Simulation summary

Rh₂IrAl₃ (P4/mmm) by r²SCAN => C11 378 GPa, C12 150 GPa, C13 154 GPa, C33 374 GPa, C44 129 GPa, C66 129 GPa
Mg₂AgGa₂Al₂ (C2/m) by r²SCAN => C46 1.7 GPa
Hf₂ZrSe₆ (C2/m) by r²SCAN+rVV10 => C44 28.2 GPa, C55 33.0 GPa, C66 23.7 GPa, C15 16.1 GPa, C25 8.0 GPa, C35 26.2 GPa
Sr₄Ta₃O₁₀ (I4/mmm) by r²SCAN => C11 349 GPa, C12 75.6 GPa, C13 96.3 GPa, C33 310 GPa, C44 57.4 GPa, C66 51.6 GPa
Ti₃CSe₃ (P2₁/m) by r²SCAN => C11 142 GPa, C12 36.4 GPa, C13 26.9 GPa, C22 203 GPa, C23 24.0 GPa, C33 92.4 GPa
ErPt₂ Laves phase by r²SCAN => C11 266 GPa, C12 145 GPa, C44 100 GPa
Ca₂NiGa₂ (C2/m) by r²SCAN => C44 30.4 GPa, C55 29.9 GPa, C66 23.1 GPa, C15 -1.5 GPa, C25 10.9 GPa, C35 -8.3 GPa
Sc3MnPd2 (Pmmm) by r²SCAN => C11 142 GPa, C12 68.2 GPa, C13 75.4 GPa, C22 152 GPa, C23 67.4 GPa, C33 134 GPa
Sc₂Pd₄CuSn (R-3m) by r²SCAN => C11 212 GPa, C12 110 GPa, C13 95.9 GPa, C33 221 GPa, C44 20.6 GPa, C14 -29.6 GPa
TbRuGa₃ (Pm-3m) by r²SCAN => C11 185 GPa, C12 90.5 GPa, C44 83.4 GPa
Mg2TaN3 (C2/c) by r²SCAN => C11 295 GPa, C12 101 GPa, C13 80.9 GPa, C22 208 GPa, C23 138 GPa, C33 297 GPa
PdPtBi (C2/m) by r²SCAN => C46 -10.2 GPa
CaPd₇As₂ (I4/mmm) by r²SCAN => C11 171 GPa, C12 116 GPa, C13 102 GPa, C33 183 GPa, C44 44.4 GPa, C66 27.6 GPa
PbTiO₃ (C2/m) by r²SCAN+rVV10 => C46 18.0 GPa
NiZnSi (P4/nmm) by r²SCAN => C11 197 GPa, C12 57.6 GPa, C13 107 GPa, C33 264 GPa, C44 37.6 GPa, C66 43.3 GPa
SrNi₄Sb₁₂ (Im-3) by r²SCAN => C11 137 GPa, C12 47.5 GPa, C44 24.6 GPa
spinel CuRh₂Se₄ by r²SCAN => C11 146 GPa, C12 77.7 GPa, C44 20.3 GPa
Cu₅Au₄Ga (P-1) by r²SCAN => C44 36.5 GPa, C55 36.1 GPa, C66 28.7 GPa, C14 11.2 GPa, C15 9.4 GPa, C16 -11.4 GPa
BaScF₅ (Immm) by r²SCAN => C11 139 GPa, C12 54.1 GPa, C13 5.6 GPa, C22 84.3 GPa, C23 11.7 GPa, C33 181 GPa
Y₄Zr₃O₁₂ (P-1) by r²SCAN => C11 276 GPa, C12 133 GPa, C13 126 GPa, C22 295 GPa, C23 109 GPa, C33 231 GPa
LaPdAu (P-62m) by r²SCAN => C11 130 GPa, C12 79.5 GPa, C13 77.2 GPa, C33 106 GPa, C44 31.1 GPa
CaMn4Ga8 (I4/mmm) by r²SCAN => C11 147 GPa, C12 39.5 GPa, C13 33.0 GPa, C33 122 GPa, C44 45.0 GPa, C66 40.5 GPa
Sc₅NS₄ (I4/m) by r²SCAN => C16 10.2 GPa
YCu2ScTe4 (P2/m) by r²SCAN+rVV10 => C44 28.2 GPa, C55 22.7 GPa, C66 26.4 GPa, C15 4.6 GPa, C25 10.5 GPa, C35 -4.8 GPa